Crystal; System; Functional; Remark; Initial-state ΔBE(Ga 1s) vs. the Ga mean in the defect-free film [eV]; Initial-state Ga 1s core-level shift (CLS) from the same atom's binding energy in the pristine structure [eV]
non-crystalline InGaZnO4; "Ga atom (bonded to 4 O; 3.58 Å from the defect) at interstitial H (charge +1; as a hydroxyl; nearest metals Zn at 2.5 Å, Zn at 2.5 Å, In at 2.6 Å, Zn at 2.7 Å and Ga at 3.1 Å)"; r2SCAN; "not checked against measurements; a learned potential made the glass; includes a lasting rearrangement of the glass; without the cell's charged background, about 0.2 eV higher per unit of positive charge; with the core hole its sign may differ"; 0.20; 0.04